First-principles data

* Mn2TiV3(PO4)6 (space group P1): HSE06 calculated electronic band gap 1.79 eV
* Mg4CdS5 (space group I-4m2): GW (G0W0@r2SCAN) calculated electronic band gap 4.44 eV
* Ba<sub>7</sub>EuIr<sub>2</sub>O<sub>12</sub> (barium europium iridium oxide) (space group R32): HSE06 calculated electronic band gap 1.15 eV
* C<sub>14</sub>H<sub>21</sub>NO<sub>3</sub>Si (space group P-1): r2SCAN+rVV10 calculated electronic band gap 2.42 eV
* RbCu(SeO4)2 (space group C2/m): HSE06 calculated electronic band gap 2.04 eV
* CaVO(AsO<sub>4</sub>) (space group P2<sub>1</sub>): HSE06 calculated electronic band gap 2.23 eV
* C<sub>11</sub>H<sub>15</sub>ClN<sub>4</sub> (space group P2<sub>1</sub>): r2SCAN+rVV10 calculated electronic band gap 4.42 eV
* intermetallic Hf<sub>3</sub>Cu<sub>2</sub>Ga<sub>4</sub> (space group Cm): r2SCAN calculated electronic band gap 0.00 eV
* SrF<sub>3</sub> (strontium fluoride) (space group P2<sub>1</sub>/m): HSE06 calculated electronic band gap 3.96 eV
* Na<sub>3</sub>PbIn<sub>3</sub>O<sub>8</sub> (sodium lead indium oxide) (space group R-3m): r2SCAN calculated electronic band gap 2.17 eV
* MgZnTe<sub>2</sub> (magnesium zinc telluride) (space group P3m1): HSE06 calculated electronic band gap 2.29 eV
* CoIrSi (space group P4/nmm): HSE06 calculated electronic band gap 0.00 eV
* intermetallic La<sub>4</sub>Ag<sub>3</sub>Zn<sub>2</sub> (space group P-3m1): r2SCAN calculated electronic band gap 0.00 eV
* Ba<sub>2</sub>MnPd<sub>3</sub>Sb<sub>4</sub> (barium manganese palladium antimonide) (space group P-4m2): r2SCAN+rVV10 calculated electronic band gap 0.00 eV
* intermetallic AgAu<sub>4</sub>Zn<sub>5</sub> (space group P4/mmm): r2SCAN calculated electronic band gap 0.00 eV
* Al<sub>2</sub>O<sub>3</sub> (aluminum oxide) (space group Cmc2<sub>1</sub>): HSE06 calculated electronic band gap 6.06 eV [expt.: Al2O3 (phase not stated): band gap 8.8 eV (direct)]
* Rb<sub>2</sub>ThMo<sub>3</sub>O<sub>12</sub> (rubidium thorium molybdenum oxide) (space group C2/c): HSE06 calculated electronic band gap 5.04 eV
* Cs<sub>4</sub>PmAc<sub>3</sub>S<sub>8</sub> (cesium promethium actinium sulfide) (space group R-3m): r2SCAN+rVV10 (remark: 4f levels left out) calculated electronic band gap 2.79 eV
* NbI2Cl5 (space group I4mm): r2SCAN+rVV10 calculated electronic band gap 0.00 eV
* NaPd<sub>4</sub>P<sub>2</sub> (sodium palladium phosphide) (space group Cmmm): r2SCAN calculated electronic band gap 0.00 eV
* C10H11AuIN3 (space group P-1): HSE06 calculated electronic band gap 3.30 eV
* Cr<sub>2</sub>MnZnN (chromium manganese zinc nitride) (space group Amm2): r2SCAN calculated electronic band gap 0.00 eV
* GdHCl2 (space group P63/mmc): r2SCAN+rVV10 calculated electronic band gap 3.73 eV
* FrZnAmTe3 (space group Cmcm): HSE06 calculated electronic band gap 0.37 eV